Calculated properties

| compound | space group | theory | magnetization M [μ_B/atom] |
|---|---|---|---|
| orthorhombic CaHf₂TiN₄ | Imma | r²SCAN | 0.00 |
| Y14ScZr | P4/mmm | r²SCAN | 0.00 |
| Cu2Fe2Ge4O13 | P21/m | r2SCAN+U | 0.00 |
| SrMn3O6 | Cc | r2SCAN+U | 1.10 |
| tetragonal Mg₄Rh₅Ir | P4/mmm | r²SCAN | 0.00 |
| KPb2TiBr8 | P-1 | r2SCAN+U+rVV10 | 0.08 |
| cubic Ba₄Bi₃FeO₁₂ | Im3̄m | r2SCAN+U | 0.21 |
| tetragonal La₆CoIrIn₂ | I4/mmm | r²SCAN | 0.00 |